r²SCAN gives an interstitial fluorine atom (F_i) in zinc blende aluminum monophosphide [F-43m] (q = -1) (remark: rough, as an atom is too loosely held to be harmonic) a spring constant along the F–Al axis for each of the 2 nearest Al atoms of 0.3 eV/Å², a spring constant for stretching between fluorine and the 3rd to 4th closest aluminum atoms of -1.6 eV/Å², a F–P stretching force constant for the nearest P atom of 3.5 eV/Å², a radial force constant kr between F and each of the 2nd to 5th closest neighbouring P atoms of 2.6 eV/Å² and a k_stretch(F–P) for the 6th nearest P of 1.7 eV/Å².